Computed values

Calculations on BiGa2Se4 (P4/nnc) (calculated at 600 K) with r2SCAN+rVV10 yield a median speed of heat-carrying phonons along the highest-κ direction of 1.5 km/s and a median relaxation time of heat-carrying phonons along the highest-κ direction of 12 ps.
With r2SCAN+rVV10, we obtain for MgWO4 (C2/c) (at 300 K) a median speed of heat-carrying phonons along the highest-κ direction of 2.4 km/s and a median relaxation time of heat-carrying phonons along the highest-κ direction of 8.5 ps.
Calculations on ErZnAsO (P4/nmm) (calculated at 300 K) with DFT (r2SCAN) yield a median velocity of phonons carrying heat along the worst-conducting direction of 2.1 km/s and a median phonon scattering time for heat-carrying modes in the direction of poorest heat conduction of 35 ps.
With r2SCAN+rVV10, we obtain for Sb2OSe2 (C2/m) (calculated at 300 K) a median speed of heat-carrying phonons along the highest-κ direction of 1.9 km/s and a median relaxation time of heat-carrying phonons along the highest-κ direction of 5.3 ps.
Calculations on Sr3Pt2O6 (C2/c) (at 600 K) with DFT (r2SCAN) yield a median speed of heat-carrying phonons along the highest-κ direction of 1.8 km/s and a median relaxation time of heat-carrying phonons along the highest-κ direction of 4.2 ps.
With DFT (r2SCAN), we obtain for O3-KCrS2 (calculated at 600 K) a median velocity of phonons carrying heat along the worst-conducting direction of 1.9 km/s and a median phonon scattering time for heat-carrying modes in the direction of poorest heat conduction of 4.5 ps.
Calculations on Na2PtTeO6 (P-31c) (at 600 K) with DFT (r2SCAN) yield a median speed of heat-carrying phonons along the highest-κ direction of 2.4 km/s and a median relaxation time of heat-carrying phonons along the highest-κ direction of 4.3 ps.
Calculations on Ba4MgSi2N6 (Fddd) (calculated at 600 K) with DFT (r2SCAN) yield a median speed of heat-carrying phonons along the highest-κ direction of 3.9 km/s and a median relaxation time of heat-carrying phonons along the highest-κ direction of 0.47 ps.
Calculations on alpha-MoO3 (calculated at 300 K) with r2SCAN+rVV10 yield a median speed of heat-carrying phonons along the highest-κ direction of 2.9 km/s and a median relaxation time of heat-carrying phonons along the highest-κ direction of 5.1 ps.
Calculations on paraelectric SbSI (Pnma) (at 300 K) with r2SCAN+rVV10 yield a median speed of heat-carrying phonons along the highest-κ direction of 1.5 km/s and a median relaxation time of heat-carrying phonons along the highest-κ direction of 7.4 ps.
With DFT (r2SCAN), we obtain for NaNbS2 (P63/mmc) (calculated at 600 K) a median speed of heat-carrying phonons along the highest-κ direction of 2.8 km/s and a median relaxation time of heat-carrying phonons along the highest-κ direction of 4.9 ps.
With r2SCAN+rVV10, we obtain for Ba2Ca2As2O (I4/mmm) (calculated at 600 K) a median speed of heat-carrying phonons along the highest-κ direction of 1.9 km/s and a median relaxation time of heat-carrying phonons along the highest-κ direction of 4.9 ps.
Calculations on SmBr3 (Cmcm) (calculated at 300 K) with r2SCAN+rVV10 yield a median speed of heat-carrying phonons along the highest-κ direction of 1.6 km/s and a median relaxation time of heat-carrying phonons along the highest-κ direction of 8.7 ps.
Calculations on NdZnAsO (P4/nmm) (at 300 K) with DFT (r2SCAN) yield a median speed of heat-carrying phonons along the highest-κ direction of 1.9 km/s and a median relaxation time of heat-carrying phonons along the highest-κ direction of 7.9 ps.
Calculations on W3MoSe8 (P-6m2) (calculated at 600 K) with r2SCAN+rVV10 yield a median velocity of phonons carrying heat along the worst-conducting direction of 1.3 km/s and a median phonon scattering time for heat-carrying modes in the direction of poorest heat conduction of 98 ps.
Calculations on Ba2HOAt (C2/m) (at 600 K) with r2SCAN+rVV10 yield a median velocity of phonons carrying heat along the worst-conducting direction of 1.1 km/s and a median phonon scattering time for heat-carrying modes in the direction of poorest heat conduction of 4.9 ps.